According to r2SCAN meta-GGA, IrBa₃O₇ [#127] has a shear modulus of 29.5 GPa, a Young's modulus of 79.2 GPa, a Poisson ratio of 0.34, a density of 6.85 g/cm³, a hydrostatic bulk modulus of 82.0 GPa and a universal anisotropy index of 4.3.
According to r2SCAN meta-GGA, MnCu₂GeTe₂S₂ [#5] has a shear modulus of 25.1 GPa, a Young's modulus of 66.4 GPa, a Poisson ratio of 0.32, a density of 5.16 g/cm³, a hydrostatic bulk modulus of 62.4 GPa and a universal anisotropy index of 0.83.